| Formula | Space group | Case | Method | Remark | Electronic density of states near the Fermi level (within about 0.2 eV) [states/eV per atom] |
|---|---|---|---|---|---|
| hexagonal close-packed palladium(10-10) | - | t_film = 19.2 Å | PBE | - | 2.319 |
| FeRu3 | P63/mmc | (0001) surface, 4.2 Å film | LDA | doubtful | 1.554 |
| niobium monophosphide(11-20) | P-6m2, #187 | t_film = 6.7 Å | PBE | - | 0.678 |
| BaCuRuAs2(100) | I-4m2, #119 | t_film = 8.3 Å | r²SCAN+rVV10 | - | 0.569 |